DFT results

Q: What does transition-state theory on PBEsol with r²SCAN+rVV10's prefactor give for an Ir monomer on a pseudomorphic Cu monolayer supported on Ir(111) (remark: not checked against measurements; the added element's arrangement is assumed; only a scale, as the barrier is under 3 kT)?
A: The rate per path of hopping in the easiest direction (400 °C) is 1.4e+11 s⁻¹.